Q: What does MACE-MPA-0 (machine-learned potential) give for La3MgO [No. 221]?
A: The ΔHf is -1.24 eV per atom.

Q: What does PET-OMat-S (machine-learned potential) give for Ta4HfN4 [No. 87] (remark: without LO-TO splitting)?
A: The top zone-centre optical mode is 592 cm^-1.

Task: estimate the PBEsol+SOC result for Co3Si [No. 221] (spin polarization neglected).
Answer: theoretical band-gap energy 0.00 eV
In experiments on Co3Si (phase not stated), the band gap is 0 eV (metallic, no gap).

Q: What does PET-MAD-S 1.6 (machine-learned potential) give for ordered K2Na0.25Li0.75Sb [No. 44] (remark: without LO-TO splitting)?
A: The top zone-centre optical mode is 254 cm^-1.

Task: estimate the SCAN+rVV10 result for ZnCr8Nb3 [No. 156].
Answer: density of states within about 0.4 eV of the Fermi energy 0.858 states/eV per atom

Task: estimate the DD-r²SCANH result for InCs2Br5 [No. 123].
Answer: theoretical band-gap energy 4.80 eV

Task: estimate the PET-OMAD-S (machine-learned potential) result for Al2Cu [I41/amd].
Answer: ΔHf -0.10 eV per atom
Measurements on Al2Cu (θ, I4/mcm) find a formation enthalpy of -40.2 kJ/mol.

Task: estimate the DFT (r2SCAN) result for YBi2S4Cl [No. 12] (1.5 GPa).
Answer: theoretical smallest direct gap 2.292 eV

Task: estimate the HSEsol+SOC result for Ga2Ag6Ca [No. 123].
Answer: theoretical band-gap energy 0.00 eV

Task: estimate the MACE-MPA-0+D3(BJ) (machine-learned potential) result for YLuMg2P2O2 [P2/m].
Answer: G_Hill 59.47 GPa, polycrystalline Young's modulus (Hill) 150.2 GPa, Poisson's ratio (Voigt–Reuss–Hill average) 0.263, vL (polycrystal) 6.061 km/s, transverse elastic wave velocity in the polycrystal 3.436 km/s and ΘD (elastic) 444.6 K

Task: estimate the DFT (PBEsol) result for Mn2Pt3Al [P4mm] (on the lattice of Mn2Au3Al).
Answer: total magnetic moment per atom 1.28 μB per atom

Task: estimate the HSE12s result for NbBaS3 [No. 221] (ε_biax = +1.5% in the (001) plane).
Answer: density of states within about 0.2 eV of the Fermi energy 0.239 states/eV per atom, energy relative to the unstrained structure 6.261 meV/atom and mean in-plane stress (negative in compression) 2.835 GPa